ordered Sr0.5Ca0.5Cu2O2 in No. 119 by AM05 (remark: doubtful: it includes the strain energy of another functional's geometry) => excess enthalpy over a mechanical mixture of I41/amd SrCu2O2 and I41/amd CaCu2O2 7.277 meV per atom